Simulation summary

Al<sub>4</sub>GaInSe<sub>6</sub> in Cm, [010]–[001] shear strain: +2.25% by r²SCAN+D3(BJ) (remark: doubtful) => effective mass of electrons 0.53 m_e
6R-TaS<sub>2</sub> in R3m by rev-vdW-DF2 => heat of formation -1.2 eV per atom; vs experiment: TaS2 (hexagonal): formation enthalpy -354 kJ/mol (298 K)
PdNi<sub>5</sub>Fe in Imm2 by EAM (force field) => G<sub>VRH</sub> 61.96 GPa, E<sub>VRH</sub> 164.3 GPa, ν (Hill average) 0.326, longitudinal sound velocity v<sub>l</sub> (polycrystalline) 5.088 km/s, aggregate shear-wave velocity V<sub>S</sub> 2.586 km/s, Debye temperature Θ<sub>D</sub> from the average sound velocity 380.4 K
HfZr2VTe8 in P2/m by TM => computed band gap 0.0 eV
rhombohedral CsMoBr₆ in R-3m by LAK => magnetic moment 0.1 μB/atom
NiAs-type BeTe, at a pressure of 10 GPa by r2SCAN => V/N 17 Å³/atom
AlGa<sub>6</sub>PSb<sub>6</sub> in Imm2, (001) plane strained biaxially by -2% by B3LYP+SOC => computed band gap 1.0 eV
NbHf<sub>2</sub>B<sub>6</sub> in P6/mmm by r²SCAN-L => DOS within ~0.2 eV of E<sub>F</sub> 0.215 states/eV per atom
Ba2GaAgO4 in P4/mmm by SevenNet-0 (machine-learned potential) => bulk modulus K 70 GPa
Ga<sub>4</sub>TaZr in P6/mmm by rev-vdW-DF2 (remark: doubtful: it includes the strain energy of another functional's geometry) => heat of formation -0.1 eV per atom
pseudowollastonite-type SrSiO<sub>3</sub>, uniaxially strained by -1.2% along [010] by r2SCAN (remark: doubtful) => m<sub>h</sub>* (harmonic average over directions) 4.036 m_e
HfCoPdIn in F-43m by BEEF-vdW => DOS within ~0.4 eV of E<sub>F</sub> 0.700 states/eV per atom